Calculated properties

bare Cu(111), phenylphosphonic acid adsorbed, 0.88 nm² cell | r2SCAN+rVV10 | closest approach of the molecule's O to any surface Cu atom 2.08 Å | net Bader charge of the adsorbed molecule -0.06 e